Simulation summary

Formula, System, Functional, Remark, Result
"As dangling bond backed by one each of As, Ga and In, with an S atom added, near the interface of Al2O3 on As-terminated In0.5Ga0.5As(001)", "top interface Al2O3/In0.5Ga0.5As(001) with As termination, no. 1, 0.9 Å on the In0.5Ga0.5As side", HISS, "one site in one model; the site was built around H, so may be tight; a lower structure may be missing; the passivant also bonds to other atoms; includes a wider rearrangement of the stack; not checked against measurements", "E_b(S) at constant q = +1 (vs. free S atom, E_b > 0 means bound) 3.50 eV"
S added to a regular C-C bond near the SiO2/4H-SiC polar-face interface (model 4), "interface 1 (SiO2 on the silicon face, (0001), of 4H-SiC), 1.1 Å into the 4H-SiC", r2SCAN, one site in one model; the defect moves or rebonds away from this site; not checked against measurements, "E_b(S) at constant q = +2 (vs. free S atom, E_b > 0 means bound) 1.76 eV; E_b(S) at constant q = +1 (vs. free S atom, E_b > 0 means bound) 2.67 eV; E_b(S) at constant q = 0 (vs. free S atom, E_b > 0 means bound) 1.66 eV; binding energy of S relative to the gas-phase atom (Fermi energy at the valence-band maximum of 4H-SiC, positive if favourable) 1.66 eV; binding energy relative to an isolated S atom with the Fermi level at midgap of 4H-SiC (positive = bound) 1.66 eV; S binding energy relative to the gas-phase atom (positive when bound, electron chemical potential at the 4H-SiC CBM) 1.66 eV"
V_O–S complex near the a-Al2O3/β-Ga2O3(-201) interface, "β-Ga2O3, 1.1 Å from interface 1", HISS, one site in one model; not checked against measurements, "E_b(S) at constant q = +2 (vs. free S atom, E_b > 0 means bound) 1.52 eV; E_b(S) at constant q = +1 (vs. free S atom, E_b > 0 means bound) 2.37 eV; E_b(S) at constant q = 0 (vs. free S atom, E_b > 0 means bound) 2.83 eV; binding energy (positive if bound) relative to a free S atom (Fermi level at the VBM of β-Ga2O3) 1.52 eV; binding energy (positive if bound) relative to a free S atom (Fermi level at mid-gap of β-Ga2O3) 1.94 eV; binding energy (positive if bound) relative to a free S atom (Fermi level at the CBM of β-Ga2O3) 2.83 eV"
an O vacancy with added S near the interface of amorphous La2O3 on amorphous SiO2, 1.8 Å into the amorphous La2O3 from interface 1, HISS, one site in one model; the defect moves or rebonds away from this site; includes a wider rearrangement of the stack; its depth differs with its charge; not checked against measurements, "E_b(S) at constant q = 0 (vs. free S atom, E_b > 0 means bound) 8.07 eV; energy gain on capture of a free S atom (positive if bound), Fermi level at the a-La2O3 conduction band minimum 8.07 eV"
Ga dangling bond with three N back-bonds plus an added S atom near the interface between Si3N4 and the polar faces of GaN, "0.6 Å from the Si3N4/Ga-face GaN(0001) interface (interface 1), on the GaN side", r2SCAN, "one site in one model; the defect moves or rebonds away from this site; the site was built around H, so may be tight; a lower structure may be missing; the passivant also bonds to other atoms; not checked against measurements", "E_b(S) at constant q = -1 (vs. free S atom, E_b > 0 means bound) 3.54 eV; energy cost of removing the bound S as a free atom with E_F at the conduction band edge of GaN 3.54 eV"